First-principles data

compound, space group, theory, result
trigonal Co3Ag2Cu3, P3m1, EAM (force field), elastic constant C44 31.01 GPa; Poisson's ratio (Hill average) 0.368; longitudinal speed of sound in a polycrystal 4.377 km/s; transverse speed of sound in a polycrystal 2.000 km/s; elastic Debye temperature 284.1 K
trigonal GaB2Sb3, P3m1, PET-OMAD-S (machine-learned potential), elastic constant C44 32.51 GPa; Poisson's ratio (Hill average) 0.282; Vickers hardness (empirical estimate) 5.950 GPa; longitudinal speed of sound in a polycrystal 4.641 km/s; transverse speed of sound in a polycrystal 2.555 km/s; elastic Debye temperature 307.6 K
Nb3Mo2Pd, P4/mmm, PET-MAD-S 1.6 (machine-learned potential), elastic constant C44 58.08 GPa; Poisson's ratio (Hill average) 0.321; longitudinal speed of sound in a polycrystal 5.330 km/s; transverse speed of sound in a polycrystal 2.736 km/s; elastic Debye temperature 356.4 K
rhombohedral Pb3MoO6, R-3, PET-OMat-S (machine-learned potential), elastic constant C44 18.39 GPa; Poisson's ratio (Hill average) 0.395; longitudinal speed of sound in a polycrystal 3.563 km/s; transverse speed of sound in a polycrystal 1.482 km/s; elastic Debye temperature 194.3 K
rhombohedral HfZrRh2As2, R3m, PET-MAD-S 1.6+D3(BJ) (machine-learned potential), elastic constant C44 51.60 GPa; Poisson's ratio (Hill average) 0.336; longitudinal speed of sound in a polycrystal 4.972 km/s; transverse speed of sound in a polycrystal 2.471 km/s; elastic Debye temperature 313.0 K
tetragonal Mg2ZnSe2Te, I-4m2, PET-OMat-S (machine-learned potential), elastic constant C44 19.76 GPa; Poisson's ratio (Hill average) 0.333; longitudinal speed of sound in a polycrystal 4.080 km/s; transverse speed of sound in a polycrystal 2.044 km/s; elastic Debye temperature 224.5 K
rhombohedral Ga5P4Sb, R3m, PET-OMat-S (machine-learned potential), elastic constant C44 37.06 GPa; Poisson's ratio (Hill average) 0.244; Vickers hardness (empirical estimate) 6.054 GPa; longitudinal speed of sound in a polycrystal 5.195 km/s; transverse speed of sound in a polycrystal 3.025 km/s; elastic Debye temperature 353.8 K
tetragonal Ti2NiSi, P4/mmm, SevenNet-l3i5 (machine-learned potential), elastic constant C44 97.74 GPa; Poisson's ratio (Hill average) 0.347; longitudinal speed of sound in a polycrystal 6.416 km/s; transverse speed of sound in a polycrystal 3.104 km/s; elastic Debye temperature 433.0 K